Relaxed structures from a DFT study of Pd on Al's site in GaAlAs2 (P-4m2)

They can include metastable forms and reference structures, such as a clean host or a free molecule. Learned potentials proposed many of the starting structures, and made any amorphous part.

A periodic cell (Al11As24Ga12Pd, charge +2, net moment 1 μB), relaxed in DD-RSH-CAM:
48
Lattice="-4.0142 -8.0284 -5.6691 4.0142 -8.0284 5.6691 -8.0284 4.0142 5.6691" pbc="T T T"
Al -6.082 -6.023 -2.799
Pd -2.002 -6.037 -2.828
As -6.027 -8.052 -1.458
As -1.999 -8.074 -1.482
As -2.019 -4.02 -1.469
As -1.996 -12.06 -1.412
As -6.065 -3.991 -1.416
Ga -4.035 -8.022 -0.039
Ga -4.049 -4.056 -0.03
Ga -12.014 -4.032 -0.007
Ga -8.072 -4.05 0.024
As -4.007 -10.042 1.391
As -0.034 -10.036 1.414
As -7.997 -6.06 1.417
As -4.006 -6.043 1.409
As -0.012 -6.047 1.431
As -3.993 -2.032 1.394
As -0.021 -2.032 1.382
As -0.015 -14.051 1.504
As -8.015 -2.023 1.502
Al -10.03 -6.084 2.739
Al -6.013 -10.034 2.809
Al -2.034 -10.023 2.83
Al -6.003 -6.043 2.832
Al -2.018 -6.04 2.837
Al -2.001 -2.038 2.818
Al -5.966 -2.045 2.861
As -6.015 -12.031 4.233
As -6.016 -8.053 4.241
As -5.991 -4.049 4.242
As -2.005 -4.031 4.223
As -5.998 -0.015 4.225
As -2.026 -8.046 4.263
As 2.004 -8.032 4.274
Ga -8.007 -4.003 5.626
Ga -0.008 -4.02 5.649
Ga -8.004 -0.062 5.62
Ga -8.002 -8.018 5.665
Ga -4.042 -8.021 5.687
Ga -0.015 -8.039 5.67
Ga -3.988 -4.027 5.665
Ga -4 -0.037 5.656
As -3.994 -6.028 7.105
As -0.011 -6.023 7.078
As -4.01 -2.026 7.089
Al -6.026 -5.99 8.432
Al -1.995 -6.027 8.512
Al -6.014 -2.021 8.474

A periodic cell (Al11As24Ga12Pd, charge +1), relaxed in DD-RSH-CAM:
48
Lattice="-4.0142 -8.0284 -5.6691 4.0142 -8.0284 5.6691 -8.0284 4.0142 5.6691" pbc="T T T"
Ga -4.01 -8.004 -5.64
Al -6.203 -6.026 -2.805
As -6.035 -8.054 -1.455
As -2.001 -7.967 -1.546
As -2.022 -4.121 -1.542
As -2.001 -12.041 -1.423
As -6.073 -3.999 -1.421
Ga -4.011 -8.011 -0.065
Ga -4.021 -4.075 -0.07
Ga -0.005 -12.074 0.034
Ga -8.039 -4.003 0.079
As -4.016 -10.03 1.389
As -0.054 -10.028 1.386
As -7.98 -6.052 1.436
As -4.017 -6.043 1.405
As -0.011 -6.044 1.421
As -3.901 -2.048 1.358
As 0.012 -2.038 1.356
As -0.16 -14.054 1.576
As -7.864 -2.022 1.589
Pd -10.033 -2.022 2.611
Al -10.021 -6.04 2.75
Al -6.005 -10.035 2.844
Al -2.037 -10.027 2.827
Al -2.02 -6.042 2.826
Al -1.951 -2.036 2.811
Al -5.992 -6.059 2.866
Al -5.824 -2.046 2.853
As -5.976 -4.044 4.25
As -2.011 -4.033 4.22
As -5.985 -0.023 4.234
As -6.008 -12.024 4.286
As -6.015 -8.063 4.293
As -2.032 -8.044 4.256
As 2.003 -8.047 4.259
Ga -8.029 -3.987 5.595
Ga -0.015 -4.014 5.648
Ga -8.03 -0.071 5.585
Ga -4.016 -8.065 5.739
Ga -0.016 -8.04 5.661
Ga -3.986 -4.031 5.686
Ga -3.994 -0.031 5.68
As -4.02 -6.035 7.12
As -0.104 -6.021 7.07
As -4.003 -2.025 7.113
Al -6.06 -6.027 8.435
Al -2.041 -6.014 8.549
Al -6.023 -2.02 8.483

A periodic cell (Al11As24Ga12Pd, net moment 3 μB), relaxed in DD-RSH-CAM:
48
Lattice="-4.0142 -8.0284 -5.6691 4.0142 -8.0284 5.6691 -8.0284 4.0142 5.6691" pbc="T T T"
Al -6.007 -6.02 -2.827
Pd -2.002 -6.015 -2.811
As -2.01 -12.047 -1.428
As -2.012 -8.054 -1.418
As -6.025 -8.025 -1.428
As -6.018 -4.01 -1.425
As -2.014 -3.987 -1.411
Ga -4.016 -8.031 0.004
Ga -0.01 -8.038 -0.002
Ga -12.035 -4.017 0.001
Ga -8.038 -4.013 -0.004
Ga -4.014 -4.007 0.01
Ga -0.005 -4.005 -0.001
As 0.017 -14.049 1.427
As -4.014 -10.043 1.43
As 0 -10.049 1.437
As -8.031 -6.02 1.419
As -4.014 -6.022 1.43
As -0.001 -6.02 1.421
As -8.037 -2.006 1.421
As -4.023 -1.991 1.436
As -0.007 -1.997 1.437
Al -6.021 -10.035 2.834
Al -2.008 -10.038 2.838
Al -10.034 -6.024 2.824
Al -6.026 -6.017 2.828
Al -2.003 -6.014 2.83
Al -6.037 -2.007 2.845
Al -2.012 -2.001 2.842
As -6.026 -12.046 4.229
As -6.019 -8.024 4.228
As -2.006 -8.025 4.23
As 2.009 -8.026 4.244
As -6.029 -4.018 4.239
As -2.006 -4.012 4.236
As -6.025 0.005 4.239
Ga -8.019 -8.027 5.665
Ga -4.016 -8.029 5.662
Ga -0.002 -8.025 5.668
Ga -4.016 -4.009 5.664
Ga -0.001 -4.017 5.671
Ga -4.017 -0.003 5.668
As -4.008 -6.019 7.086
As 0.008 -6.024 7.097
As -4.014 -2.009 7.098
Al -6.013 -6.018 8.493
Al -2.005 -6.024 8.499
Al -6.025 -2.008 8.492

A periodic cell (Al11As24Ga12Pd, charge -2, net moment 1 μB), relaxed in DD-RSH-CAM:
48
Lattice="-4.0142 -8.0284 -5.6691 4.0142 -8.0284 5.6691 -8.0284 4.0142 5.6691" pbc="T T T"
Al -6.004 -6.039 -2.902
Al -1.998 -9.928 -2.784
As -2.032 -12.009 -1.471
As -5.979 -4.054 -1.46
As -6.004 -8.009 -1.409
As -1.991 -7.932 -1.382
As -2.006 -4.106 -1.364
Ga -0.053 -12.107 -0.002
Ga -0.03 -8.06 0.025
Ga -8.038 -8.009 -0.003
Ga -3.97 -8.041 0.019
Ga -7.966 -3.984 -0.011
Ga -3.983 -3.978 0.018
Ga -0.036 -3.973 0.031
As -0.025 -14.068 1.398
As 0.016 -10.088 1.424
As -8.031 -6.005 1.438
As -4.026 -6.01 1.437
As 0.016 -6.018 1.425
As -7.997 -2.032 1.408
As 0.036 -1.955 1.446
As -4.03 -10.058 1.46
As -3.987 -1.98 1.473
Al -1.985 -10.061 2.833
Al -1.997 -6.008 2.818
Al 1.997 -6.024 2.843
Pd -10.039 -1.996 2.798
Al -6.039 -1.997 2.801
Al -1.968 -1.978 2.849
Al 1.986 -10.153 2.883
Al -6.037 -10.056 2.863
Al -6.024 -6.031 2.856
As 1.989 -8.072 4.194
As -1.989 -8.02 4.202
As -6.04 -4.006 4.244
As -2.02 -4.007 4.244
As -6.016 -12.064 4.261
As -6.032 -8.041 4.26
As -6.051 -0.005 4.252
Ga -3.98 -8.097 5.669
Ga 0.006 -8.036 5.664
Ga 3.975 -7.99 5.658
Ga -4.04 -4.041 5.681
Ga -0.001 -4.016 5.671
As -4.051 -6.066 7.1
As -0.042 -6.028 7.098
As -4.021 -2.008 7.092
Al -2.044 -6.029 8.51

A periodic cell (Al11As24Ga12Pd, charge -3), relaxed in DD-RSH-CAM:
48
Lattice="-4.0142 -8.0284 -5.6691 4.0142 -8.0284 5.6691 -8.0284 4.0142 5.6691" pbc="T T T"
Al -5.955 -6.038 -2.909
Al -1.988 -9.972 -2.742
As -2.016 -12.047 -1.455
As -5.983 -8.003 -1.399
As -1.991 -7.985 -1.417
As -5.961 -4.061 -1.447
As -1.963 -4.061 -1.422
Ga -0.042 -16.003 0.016
Ga -0.036 -12.131 0.031
Ga -4.003 -12.05 0.012
Ga -3.926 -8.068 0.01
Ga -0.056 -8.084 0.003
Ga -8.022 -7.99 -0.001
Ga -7.948 -3.952 0.023
Ga -3.917 -3.966 -0.019
Ga -0.05 -3.942 0.025
As 0.057 -14.078 1.436
As 0.035 -10.092 1.438
As -4.002 -6.008 1.412
As 0.022 -6.018 1.39
As -8.03 -2 1.44
As -4.023 -10.067 1.483
As -8.024 -5.996 1.454
As -3.978 -1.986 1.484
As 0.062 -1.946 1.469
Al -1.965 -10.07 2.844
Al -5.998 -6.026 2.847
Al -1.978 -6.005 2.802
Al 1.997 -6.019 2.825
Pd -10.009 -2.011 2.822
Al -6.046 -1.982 2.796
Al -6.026 -10.06 2.887
Al 1.992 -10.106 2.915
Al -1.952 -1.966 2.851
As -1.97 -8.011 4.198
As 1.991 -8.031 4.195
As -6.036 -3.999 4.239
As -2.007 -4.004 4.243
As -6.009 -12.066 4.287
As -6.017 -8.03 4.268
As -6.044 0.007 4.26
Ga -3.958 -8.091 5.684
Ga 0.018 -8.038 5.674
Ga -4.031 -4.037 5.679
As -4.045 -6.05 7.111
As -0.022 -6.03 7.112
As -4.001 -1.999 7.091
Al -2.032 -6.019 8.517

A periodic cell (Al11As24Ga12Pd, charge +3), relaxed in DD-RSH-CAM:
48
Lattice="-4.0142 -8.0284 -5.6691 4.0142 -8.0284 5.6691 -8.0284 4.0142 5.6691" pbc="T T T"
Al -6.008 -6.003 -2.763
Pd -1.99 -6.015 -2.718
As -2.025 -8.108 -1.452
As -1.993 -12.054 -1.38
As -6.035 -8.033 -1.442
As -6.065 -3.965 -1.395
As -2.048 -3.945 -1.435
Ga -4.063 -8.013 -0.008
Ga -8.105 -4.064 -0.006
Ga -11.991 -4.049 -0.015
Ga -4.074 -4.026 0.014
As -4.005 -10.031 1.409
As -0.025 -10.014 1.445
As -8.027 -6.044 1.413
As -4.008 -6.025 1.422
As -0.017 -6.031 1.449
As -8.141 -1.999 1.447
As -4.069 -1.999 1.432
As -0.057 -2.015 1.41
As 0.11 -14.032 1.492
Al -10.052 -6.1 2.746
Al -6.027 -10.013 2.799
Al -2.036 -10.002 2.845
Al -6.024 -6.009 2.813
Al -2.049 -2.022 2.839
Al -2.023 -6.018 2.852
Al -6.07 -2.023 2.892
As -6.026 -12.023 4.201
As -6.021 -8.02 4.213
As -2.009 -4.014 4.239
As -6.024 0.014 4.233
As -2.026 -8.026 4.276
As 2.008 -7.998 4.304
As -6.016 -4.035 4.25
Ga -8.014 -3.986 5.647
Ga -8.012 -0.045 5.646
Ga -7.973 -7.964 5.659
Ga -4.063 -7.965 5.655
Ga -0.018 -8.022 5.684
Ga -3.999 -4.002 5.662
Ga -0.009 -4.004 5.664
Ga -4.02 -0.025 5.654
As -3.985 -6.003 7.102
As 0.053 -6.008 7.088
As -4.024 -2.007 7.089
Al -6.007 -5.94 8.443
Al -1.968 -6.021 8.49
Al -6.013 -2.002 8.484

A periodic cell (Al11As24Ga12Pd, charge -1), relaxed in DD-RSH-CAM:
48
Lattice="-4.0142 -8.0284 -5.6691 4.0142 -8.0284 5.6691 -8.0284 4.0142 5.6691" pbc="T T T"
Al -5.969 -6.021 -2.918
As -2.046 -11.961 -1.5
As -5.976 -4.042 -1.487
As -5.994 -7.993 -1.43
As -1.882 -7.891 -1.365
As -2.107 -4.122 -1.3
Ga -0.068 -12.046 -0.055
Ga -7.967 -4.048 -0.074
Ga -4.012 -12.024 -0.008
Ga -3.95 -7.979 -0.016
Ga -0.052 -4.003 0.024
Ga -4.069 -3.952 0.082
As 0.026 -13.982 1.374
As 0.005 -10.079 1.429
As -4.007 -10.015 1.415
As -8.019 -6.027 1.41
As -8.043 -2.145 1.398
As 0.01 -1.946 1.416
As -4.028 -6.001 1.454
As 0.016 -6.011 1.466
As -4.02 -1.943 1.493
Al -6.021 -10.043 2.826
Al -1.997 -10.034 2.832
Al -2.01 -6.014 2.848
Al -10.02 -5.874 2.817
Pd -10.027 -1.973 2.839
Al -6.078 -2.019 2.816
Al -1.98 -1.976 2.85
Al 1.985 -10.175 2.864
Al -6.031 -6.034 2.853
Al 2.016 -6.017 2.851
As -6.012 -12.062 4.219
As 2.011 -8.082 4.213
As -6.041 -8.047 4.241
As -2.023 -8.028 4.243
As -6.016 -4.018 4.248
As -2.017 -4.003 4.246
As -6.068 -0.013 4.244
Ga -4.024 -0.005 5.645
Ga -8.023 -11.97 5.654
Ga -4.035 -8.138 5.692
Ga 0.005 -8.021 5.658
Ga -4.024 -4.057 5.687
Ga -7.973 -4.025 5.743
As -4.044 -6.096 7.1
As -0.015 -6.011 7.086
As -4.018 -2.019 7.083
Al -2.028 -6.042 8.494

A periodic cell (Al11As24Ga12Pd, charge +1, net moment 2 μB), relaxed in DD-RSH-CAM:
48
Lattice="-4.0142 -8.0284 -5.6691 4.0142 -8.0284 5.6691 -8.0284 4.0142 5.6691" pbc="T T T"
Al -6.017 -6.022 -2.832
Pd -1.999 -6.012 -2.815
As -2.005 -12.016 -1.427
As -6.024 -8.022 -1.43
As -2.012 -7.994 -1.387
As -6.029 -4.01 -1.432
As -2.022 -4.042 -1.375
Ga -4.039 -8.017 0.018
Ga -8.042 -4.025 -0.015
Ga -4.049 -4.018 0.021
As 0.018 -14.047 1.439
As -4.01 -10.044 1.428
As -0.011 -10.048 1.422
As -8.023 -6.019 1.419
As -4.024 -6.018 1.443
As -8.041 -2.009 1.425
As -4.016 -1.996 1.44
As -0.017 -1.987 1.419
As 0.004 -6.021 1.453
Al -6.024 -10.032 2.824
Al -2.009 -10.029 2.838
Al -10.035 -5.983 2.79
Al -6.031 -6.015 2.843
Al -2.013 -6.014 2.841
Al -6.035 -2.013 2.844
Al -2.01 -2.006 2.846
As -6.016 -12.045 4.221
As 2.009 -8.056 4.247
As -6.022 -8.032 4.229
As -2.005 -8.026 4.238
As -6.021 -4.014 4.247
As -2.011 -4.013 4.242
As -6.023 0.005 4.234
Ga -8.007 -12.046 5.646
Ga -8.014 -8.02 5.652
Ga -4.021 -8.025 5.65
Ga -0.002 -8.034 5.667
Ga -8.011 -3.998 5.68
Ga -4.013 -4.012 5.67
Ga -0.002 -4.009 5.662
Ga -8.008 -0.016 5.675
Ga -4.018 -0.004 5.662
As -4.002 -6.033 7.088
As 0.01 -6.021 7.083
As -4.016 -2.005 7.093
Al -6.016 -6.059 8.46
Al -1.996 -6.027 8.491
Al -6.01 -2.006 8.501

A periodic cell (Al11As24Ga12Pd, net moment 1 μB), relaxed in DD-RSH-CAM:
48
Lattice="-4.0142 -8.0284 -5.6691 4.0142 -8.0284 5.6691 -8.0284 4.0142 5.6691" pbc="T T T"
Al -5.983 -6.011 -2.888
Pd -2.123 -6.059 -2.821
As -2.047 -11.968 -1.492
As -5.993 -7.998 -1.438
As -6.016 -4.024 -1.437
As -1.904 -7.943 -1.321
As -1.981 -4.123 -1.348
Ga -4.013 -12.035 -0.008
Ga -8.014 -8.023 -0.015
Ga -3.986 -8.002 0.007
Ga -8.029 -4.006 -0.01
Ga -4.023 -4.012 0.02
Ga 0.026 -4.014 0.043
As -0.013 -13.999 1.322
As 0 -10.088 1.434
As -4.003 -10.034 1.421
As -8.02 -6.013 1.418
As -4.019 -6.011 1.449
As -4.026 -1.994 1.448
As -0.008 -1.95 1.417
As 0.019 -6.017 1.479
As -8.1 -2.033 1.467
Al -6.017 -10.036 2.824
Al -2.001 -10.04 2.842
Al -6.026 -6.014 2.846
Al -10.031 -5.898 2.803
Al -6.066 -2.014 2.837
Al -2.003 -1.987 2.844
Al -2.01 -6.017 2.855
As -6.016 -12.051 4.22
As 1.993 -8.091 4.207
As -6.036 -8.032 4.224
As -2.021 -8.035 4.247
As -2.01 -4.003 4.242
As -6.022 -0.001 4.242
As -6.013 -4.013 4.255
Ga -8.082 -8.012 5.59
Ga -4.042 -8.071 5.673
Ga -0.002 -8.036 5.661
Ga -4.01 -4.025 5.677
Ga -7.959 -4.023 5.754
As -4.016 -6.055 7.089
As 0 -6.023 7.082
As -4.011 -2.004 7.088
Al -6.017 -6.141 8.489
Al -2.005 -6.032 8.491
Al -6.004 -2.004 8.516
Ga -4.028 -3.984 11.29

A periodic cell (Al11As24Ga12Pd, charge -1, net moment 2 μB), relaxed in HSE06:
48
Lattice="-4.0142 -8.0284 -5.6691 4.0142 -8.0284 5.6691 -8.0284 4.0142 5.6691" pbc="T T T"
Al -6.1 -6.023 -2.849
As -2.001 -7.964 -1.466
As -1.995 -4.075 -1.46
As -2.025 -12.027 -1.443
As -6.023 -8.024 -1.423
As -6.023 -4.016 -1.432
Ga -0.037 -16.021 0.018
Ga -0.039 -12.087 0.023
Ga -8.016 -8.023 0.019
Ga -3.984 -8.017 -0.026
Ga -0.027 -8.029 -0.026
Ga -8 -3.977 0.048
Ga -3.982 -4.025 -0.035
Ga -0.019 -4.009 -0.025
As -4.029 -10.032 1.415
As -0.022 -10.049 1.403
As -8.005 -6.018 1.443
As -4.013 -6.021 1.423
As 0.003 -6.018 1.407
As -3.948 -2.009 1.402
As 0.023 -1.996 1.403
As -0.118 -14.06 1.453
As -7.923 -2.007 1.49
Pd -10.048 -2.001 2.691
Al 1.973 -10.075 2.83
Al -2.017 -10.039 2.828
Al -10.027 -5.981 2.831
Al -1.998 -6.018 2.826
Al 1.994 -6.023 2.834
Al -5.93 -2.008 2.831
Al -1.967 -1.993 2.826
Al -6.018 -10.038 2.862
Al -6.003 -6.036 2.866
As -2.013 -8.027 4.234
As 1.988 -8.044 4.226
As -2.013 -4.007 4.238
As -6.02 -12.031 4.293
As -6.022 -8.044 4.29
As -6.009 -4.012 4.254
As -6.004 -0.007 4.258
Ga -3.994 -8.068 5.717
Ga -0.009 -8.022 5.665
Ga -4.013 -4.024 5.686
Ga -0.01 -4.014 5.668
As -4.033 -6.029 7.11
As -0.078 -6.019 7.095
As -4.011 -2.009 7.107
Al -2.046 -6.012 8.543

A periodic cell (Al11As24Ga12Pd, charge -1, net moment 2 μB), relaxed in DD-RSH-CAM:
48
Lattice="-4.0142 -8.0284 -5.6691 4.0142 -8.0284 5.6691 -8.0284 4.0142 5.6691" pbc="T T T"
Al -6.103 -6.019 -2.849
As -2.028 -12.027 -1.451
As -1.983 -7.972 -1.474
As -2.016 -4.072 -1.466
As -6.017 -8.023 -1.431
As -6.027 -4.016 -1.438
Ga -0.029 -16.01 0.026
Ga -0.045 -12.074 0.018
Ga -8.016 -8.031 0.014
Ga -3.972 -8.015 -0.035
Ga -0.019 -8.034 -0.023
Ga -7.999 -3.985 0.043
Ga -3.993 -4.017 -0.027
Ga -0.03 -4.011 -0.03
As -4.026 -10.026 1.42
As -0.021 -10.044 1.416
As -8.002 -6.025 1.442
As -4.015 -6.021 1.423
As 0 -6.02 1.411
As -3.949 -2.005 1.414
As 0.026 -1.993 1.408
As -0.119 -14.037 1.46
As -7.919 -2.024 1.497
Pd -10.045 -2.002 2.692
Al 1.971 -10.07 2.842
Al -2.018 -10.036 2.831
Al -10.022 -5.985 2.829
Al -2.002 -6.019 2.824
Al 1.994 -6.02 2.828
Al -5.929 -2.012 2.837
Al -1.963 -1.996 2.828
Al -6.016 -10.038 2.861
Al -6.002 -6.041 2.863
As -2.019 -8.024 4.232
As 1.993 -8.035 4.226
As -6.004 -4.019 4.25
As -2.011 -4.009 4.232
As -6.02 -12.034 4.284
As -6.024 -8.044 4.285
As -6.01 -0.005 4.252
Ga -3.999 -8.078 5.723
Ga -0.01 -8.023 5.665
Ga -4.009 -4.03 5.687
Ga -0.009 -4.011 5.67
As -4.04 -6.035 7.117
As -0.079 -6.018 7.098
As -4.008 -2.014 7.112
Al -2.05 -6.012 8.54
